crystal, case, method, remark, result
AP-stacked bilayer PtS2 along the sliding path from AbC AcB to AbC BaC, "at +2% biaxial strain, sites lettered from the bottom, anions in capitals", optB86b-vdW, not checked against measurements, peak interlayer shear stress 581 MPa
"parallel bilayer GaS (lower)/HfS2 (upper) under interlayer sliding (initial stacking AbbA BcA, final stacking AbbA CaB)", "sites lettered from the bottom, anions in capitals, strained to a common lattice", rev-vdW-DF2, not checked against measurements, peak interlayer shear stress (out of AbbA BcA stacking) 350 MPa
an antiparallel bilayer of WS2 on MoS2 sliding from AbA BaB to AbA CbC stacking, "sites lettered from the bottom, anions in capitals, strained to a common lattice", rev-vdW-DF2, not checked against measurements, peak interlayer shear stress (out of AbA BaB stacking) 599 MPa
"MoSSe bilayer undergoing AbA BcB → AbA CaC interlayer sliding, layers Se-Mo-S (lower) and S-Mo-Se (upper) counted from the bottom", "under a vertical pressure of 1 GPa, sites lettered from the bottom, anions in capitals", r²SCAN+rVV10, not checked against measurements, peak interlayer shear stress 647 MPa; 2D elastic constant C11 of one layer 132.2 N/m; 2D elastic constant C12 of one layer 31.5 N/m
a bilayer of WSSe (S-W-Se from the bottom) on WSSe (Se-W-S from the bottom) sliding from AbA BcB to AbA CaC stacking, "under a vertical pressure of 2 GPa, sites lettered from the bottom, anions in capitals", r²SCAN+rVV10, not checked against measurements, peak interlayer shear stress 784 MPa; 2D elastic constant C11 of one layer 145.4 N/m; 2D elastic constant C12 of one layer 30.0 N/m